Computed values

Au4Pt (I4/m) was studied in vdW-DF (remark: doubtful), where its DOS within ~0.4 eV of EF equals 0.385 states/eV per atom.

Within r2SCAN, AuAg3Se2 (R32) (under uniaxial strain of +1% in the [11-20] direction) is found to have a ΔE vs. the undeformed cell of 0.158 meV atom⁻¹ and an applied uniaxial stress (σ > 0 for tension) of 0.234 GPa.